Calculated properties

1. (1 0 0) AgAu2Zr5Hf surface (Fmm2, #42), 6.9-Å-thick slab: SevenNet-0 (machine-learned potential) surface energy 1.37 J m⁻²
2. zinc-blende InP (F-43m), (110) surface, 4.2 Å film: PBE (remark: doubtful: it includes the strain energy of another functional's geometry) surface energy 0.47 J m⁻² [observed: surface energy 0.86 J/m² (single crystal, (110) face, indentation bend fracture)]
3. corundum (Al2O3), (0001) face, 4.4-Å-thick slab: PBE surface energy 1.66 J m⁻² [observed: Al2O3 (R-3c): mean surface energy 1 J/m² (from equilibrium with liquid nickel, sessile drop)]
4. Al (Fm-3m), (111) surface, 4.7 Å film: LDA surface energy 0.97 J m⁻² [observed: Al (Fm-3m): mean surface energy 0.98 J/m² (crystal-vapor)]
5. (0 1 0) ordered Mg0.5Zn0.5O surface (Cmmm, #65), 7.9-Å-thick slab: rigid-ion Morse (force field) surface energy 2.91 J m⁻²
6. rhombohedral Sb (R-3m), (11-20) surface, 10.9 Å film: optB88-vdW (remark: doubtful: it includes the strain energy of another functional's geometry) surface energy 0.54 J m⁻²
7. ZnS2 (Pa-3), (001) surface, 6.0 Å film: PBE surface energy 0.13 J m⁻²
8. (0001) corundum-type Lu2S3 surface, 9.0-Å-thick slab: PBE (remark: doubtful: it includes the strain energy of another functional's geometry) surface energy 0.17 J m⁻²
9. (1 0 0) FeCeSi surface (P4/nmm, #129), 4.0-Å-thick slab: PBEsol surface energy 1.50 J m⁻²
10. (11-20) In3P2Sb surface (P3m1, #156), 4.3-Å-thick slab: PET-OMAD-S (machine-learned potential) surface energy 0.45 J m⁻²
11. (1 0 0) Ni2LuB2C surface (I4/mmm, #139), 5.1-Å-thick slab: r2SCAN surface energy 2.51 J m⁻²
12. (1 0 0) AlVScAs surface (Pmn2_1, #31), 7.5-Å-thick slab: BLYP (remark: doubtful: it includes the strain energy of another functional's geometry) surface energy 0.75 J m⁻²